tetragonal Al4Au3Ca2In in No. 115 by rev-vdW-DF2 → density of states within about 0.4 eV of the Fermi energy 0.421 states/eV per atom
rhombohedral Te2Ti in No. 166, two-dimensional (2D) nanosheet, 4 layers by r²SCAN+D3(BJ) → mean nearest-neighbor separation 2.764 angstrom, thickness between the outermost atoms 24.10 angstrom, average layer spacing d_avg 6.888 angstrom
monoclinic ReS3Se3W2 in No. 8, two-dimensional (2D) nanosheet, 2 layers by r²SCAN+D3(BJ)-ATM (remark: doubtful) → vacuum work function 3.79 eV
cubic Cu2PdPt (110) in No. 225, 4.2 Å film by DFT-PBEsol → E_surf 1.82 J/m2
tetragonal CaPt2SiZn in No. 129, neutral zinc vacancy (V_Zn), 30-atom cell by DFT-PBEsol → density of states within about 0.4 eV of the Fermi energy 0.449 states/eV per atom
rhombohedral AuMgY4Zn2 in No. 166, indium replacing magnesium (In_Mg), 1 in 4 by DFT-r2SCAN → unit-cell edge length a 5.130 angstrom, cell parameter along the c axis 25.08 angstrom, average of the 14 shortest interatomic distances from the doping site 3.354 angstrom, ΔV/V (per-atom volumes) -0.022 %
Zr6NbBi in Amm2 by DFT-r2SCAN → density of states within about 0.4 eV of the Fermi energy 1.106 states/eV per atom, G_H 25.53 GPa, Hill-averaged Young's modulus 70.48 GPa, ν_VRH 0.381, longitudinal wave velocity of the polycrystalline aggregate 4.125 km s⁻¹, S-wave velocity of the polycrystalline material 1.812 km s⁻¹
tetragonal Mg2Pt9Ru in No. 123 by DFT-PBEsol → density of states within about 0.4 eV of the Fermi energy 0.961 states/eV per atom